Pb5Se4Te [R-3m], +1% biaxial strain in the (0001) plane / r²SCAN / volume: 30.8 Å³/atom
Ag2CuSnS4 [I-4] / vdW-DF3-opt2 / formation energy: -0.31 eV/atom